DFT results

[hybrid DFT (HSE06)] GeB3 [Imma]: atomic volume = 11 Å³ per atom
[hybrid DFT (HSE06)] Ba2BiSbO6 [R-3]: theoretical smallest direct band-gap energy E_g,dir = 3.98 eV
[r²SCAN+rVV10] K5Re(CN)6 (11-1) surface [C2/m]: E_surf = 0.4 J/m²
[Boltzmann equation in r²SCAN] SrMg2F6 [Pnma], temperature: 300: direction-averaged lattice contribution to the thermal conductivity at room temperature from Boltzmann transport theory at the r2SCAN level = 4.39 W m⁻¹ K⁻¹, κ_lat along the lowest-conductivity axis (T = 300 K, BTE, r²SCAN) = 3.72 W m⁻¹ K⁻¹, lattice thermal conductivity anisotropy ratio κ_max/κ_min at room temperature (BTE, r2SCAN) = 1.48, r2SCAN average phonon linewidth-to-frequency ratio at room temperature = 2.0 %, coherence fraction κ_C/(κ_P + κ_C) at room temperature from r2SCAN BTE calculations = 15.00 %
[HSE06, intrinsic part, bands filled at 300 K] RhH3 [P4/nmm]: spin Hall conductivity (HSE06) = -4 ħ/e S/cm, σ_SH (HSE06, spin ∥ spin current) = 1 ħ/e S/cm
[DFT (r2SCAN)] TaPt3 [Pmmn]: crystallographic density D_x = 20.40 g cm⁻³, energy relative to competing phases = -73 meV/atom, E_coh per atom = 7.01 eV per atom, D(E_F) = 0.50 per eV per atom
[an independent-particle absorption spectrum (r²SCAN+U, shifted to HSE06's gap)] Ag2CoFeO4 [R-3m], gap: HSE06, wavelength: 193, thickness: 500: theoretical absorption onset relative to the band gap = 0.28 eV, n at 193 nm = 1.72, birefringence (λ = 193 nm) = 0.503
[DFT (r2SCAN)] Pb2Be4O7 [P63mc]: shear modulus G = 90 GPa, Young modulus = 231 GPa
[r²SCAN+rVV10] Co3Al2Ge [P-3m1]: net magnetic moment μ = 0.3 μ_B/atom
[DFT (r2SCAN)] ordered K0.75Li0.25Si [Pnma]: atomic volume = 28 Å³ per atom
[r²SCAN+rVV10] InMoS2 [P-3m1]: enthalpy of formation = -0.7 eV per atom
[DFT (r2SCAN)] Co3Ni2 [R-3m]: enthalpy of formation = 0.0 eV per atom
[r²SCAN+U] Mg4NiO5 [I4/mmm]: crystallographic density D_x = 4.22 g cm⁻³, energy relative to competing phases = 9 meV/atom
[DFT (r2SCAN)] Ge2As2S7 (001) surface [Pna21]: E_surf = 0.0 J/m²
[r²SCAN+U] K2FeO4 (potassium ferrate) [Pnma] (remark: the magnetic order is undecided): net magnetic moment μ = 0.0 μ_B/atom
[DFT (r2SCAN)] CoNi (01-12) surface [R-3m]: E_surf = 2.2 J/m²
[DFT (r2SCAN)] TiCuSiTe [P4/nmm]: atomic volume = 17 Å³ per atom
[r²SCAN+rVV10] Ge5As5P24 [P-1]: atomic volume = 22 Å³ per atom
[DFT (r2SCAN)] Fe3Co2Ir3 [P4mm]: largest site-resolved magnetic moment = 3.33 μB, magnetization = 1.85 T, spin polarization ratio at the Fermi energy (absolute value) = 51 %, energy change from FM to the most stable non-FM ordering = 14 meV per magnetic atom
[DFT (r2SCAN)] CaAgBiTe3 [P3m1]: crystallographic density D_x = 6.51 g cm⁻³, energy relative to competing phases = 62 meV/atom, E_coh per atom = 3.06 eV per atom
[DFT (r2SCAN)] Rh2Zn3 [I4/mmm]: theoretical bandgap = 0.0 eV
[phonons alone in r²SCAN, at 300 K] Zr2SiS2 [P4/nmm], spin-orbit: if heavy: resistivity due to phonon scattering at room temperature, calculated with the r2SCAN functional and any correction for spin-orbit interaction = 37.47 μΩ-cm, r2SCAN electron mean free path at room temperature, including any spin-orbit correction = 6.3 nm
[DFT (r2SCAN)] Mg3Al4N6 [P-3m1]: shear modulus G = 95 GPa, Young modulus = 237 GPa
[hybrid DFT (HSE06)] InS (indium monosulfide) [Pbca]: theoretical bandgap = 2.4 eV; vs measured: InS (orthorhombic, Pnnm): band gap = 2.07 eV (4.2 K)